crystal, symmetry, system, theory, remark, surface energy [J/m^2]
VRhSb, F-43m, "(110) surface, 10.6 Å film", DFT (PBEsol), -, 1.4
PbGe2F6, C2/m, "(010) surface, 6.9 Å film", HISS+SOC, doubtful: it includes the strain energy of another functional's geometry, 0.0
Ag3Cl4Li, #121, "(100) surface, 14.5 Å thin film", r2SCAN meta-GGA, -, 0.3
CuLuSi, #194, "(11-20) surface, 4.1 Å thin film", PET-MAD-S 1.6 (machine-learned potential), -, 1.7
MoN4Ta3, #10, "(110) surface, 12.5 Å thin film", MACE-MPA-0 (machine-learned potential), -, 1.9
Ru3Si2Ta, #123, "(101) surface, 11.1 Å thin film", HSE06 hybrid DFT, doubtful: it includes the strain energy of another functional's geometry, 2.7
LaRhSi, P213, "(001) surface, 9.5 Å film", r²SCAN+D3(BJ)+SOC, -, 1.7
Nb2Ru, #164, "(11-20) surface, 6.7 Å thin film", vdW-DF2, doubtful: it includes the strain energy of another functional's geometry, 2.0
BaCa2In2Mg2, #166, "(11-20) surface, 7.6 Å thin film", MACE-MPA-0 (machine-learned potential), -, 0.5
Cr3Si4, #139, "(110) surface, 10.7 Å thin film", HSE06 hybrid DFT, doubtful: it includes the strain energy of another functional's geometry, 2.1
CaNiO3, #167, "(11-20) surface, 10.6 Å thin film", BEEF-vdW, doubtful: it includes the strain energy of another functional's geometry, 0.9
BaO6Ta2, #12, "(110) surface, 14.3 Å thin film", DFT-LDA, doubtful: it includes the strain energy of another functional's geometry, 0.8
CrNb, #221, "(110) surface, 10.8 Å thin film", MACE-MPA-0 (machine-learned potential), -, 2.1
Ba4AsSe2, Cmcm, "(110) surface, 8.7 Å film", MACE-MPA-0 (machine-learned potential), -, 0.3
InNi4Sn6, #121, "(001) surface, 4.7 Å thin film", HSE06 hybrid DFT, doubtful: it includes the strain energy of another functional's geometry, 0.9
Ga2Al3P5, C2, "(100) surface, 8.6 Å film", PBEsol+D3(BJ), doubtful: it includes the strain energy of another functional's geometry, 1.8
Ta6TiW5, #71, "(001) surface, 20.5 Å thin film", r2SCAN meta-GGA, -, 3.0
Ba3CuIn, #12, "(110) surface, 8.4 Å thin film", HSE06 hybrid DFT, doubtful: it includes the strain energy of another functional's geometry, 0.3
Al3PtSi2Y3, #189, "(10-10) surface, 5.9 Å thin film", HSE06 hybrid DFT, doubtful: it includes the strain energy of another functional's geometry, 1.3
InNa5S4, #11, "(100) surface, 13.4 Å thin film", r²SCAN+D3(BJ), -, 0.6
Mg3Zr4, #176, "(0001) surface, 5.0 Å thin film", r²SCAN+rVV10, -, 1.4
TaRu, Cmmm, "(110) surface, 9.0 Å film", HSEsol, doubtful: it includes the strain energy of another functional's geometry, 2.4
CoP2RuSc, #119, "(100) surface, 3.8 Å thin film", MACE-MPA-0 (machine-learned potential), -, 1.6
AsCs2Tl, #38, "(010) surface, 11.2 Å thin film", MACE-MPA-0 (machine-learned potential), -, 0.2